DFT results

| Formula | Symmetry | System | Functional | Remark | Surface energy σ [J/m^2] |
|---|---|---|---|---|---|
| Sc$_2$Pd$_4$ZnIn | R$\bar{3}$m | (10$\bar{1}$0) facet, 6.5 Å thick film | r2SCAN+rVV10 | doubtful: it includes the strain energy of another functional's geometry | 1.71 |